gaseous C6HF4 (SMILES Fc1[c]cc(F)c(F)c1F) by ωB97M-V//ωB97X-D3(BJ) (remark: not checked against measurements) → adiabatic ionization energy 9.45 eV
gaseous RuOF3, name: trifluorooxoruthenium by CCSD(T)//ωB97X-D3(BJ) (remark: not checked against measurements) → adiabatic ionization energy 10.94 eV, vertical electron affinity 2.93 eV
gaseous SnCl3(NEt2), name: trichloro(diethylamido)tin by PBE0-D3(BJ)//ωB97X-D3(BJ) (remark: not checked against measurements; the ion is at best metastable) → adiabatic ionization energy 7.96 eV
gaseous Si(O)HBr, name: bromohydridooxosilicon by ωB97M-V//ωB97X-D3(BJ) (remark: the ion is at best metastable) → adiabatic ionization energy 10.44 eV
gaseous ZnEtI, name: ethyliodozinc by r2SCAN-D4//ωB97X-D3(BJ) (remark: not checked against measurements) → adiabatic ionization energy 8.91 eV, adiabatic electron affinity 0.52 eV
gaseous MoO2, name: molybdenum dioxide by r2SCAN-D4//ωB97X-D3(BJ) → adiabatic ionization energy 8.65 eV
gaseous GeHF, name: fluorogermylene by PBE0-D3(BJ)//ωB97X-D3(BJ) (remark: not checked against measurements) → adiabatic ionization energy 9.66 eV, vertical electron affinity 0.91 eV, adiabatic electron affinity 1.02 eV, anion vertical detachment energy 1.09 eV
gaseous ZnCl2(py), name: dichloro(pyridine)zinc by PBE0-D3(BJ)//ωB97X-D3(BJ) (remark: not checked against measurements) → adiabatic ionization energy 9.35 eV, vertical electron affinity 0.64 eV, adiabatic electron affinity 1.12 eV, anion vertical detachment energy 1.45 eV
gaseous PtF5, name: platinum pentafluoride by ωB97M-V//ωB97X-D3(BJ) (remark: not checked against measurements; far from the other functionals) → adiabatic ionization energy 13.25 eV
gaseous InCl3(AsH3), name: (arsine)trichloroindium by r2SCAN-D4//ωB97X-D3(BJ) (remark: not checked against measurements; DFT may falsely share the charge between the ion's pieces) → adiabatic ionization energy (the cation is in loosely held pieces) 9.42 eV
gaseous PtO, name: platinum monoxide by r2SCAN-D4//ωB97X-D3(BJ) → adiabatic ionization energy 10.06 eV
gaseous In(tBu), name: (tert-butyl)indium by ωB97M-V//ωB97X-D3(BJ) (remark: not checked against measurements) → adiabatic ionization energy 6.41 eV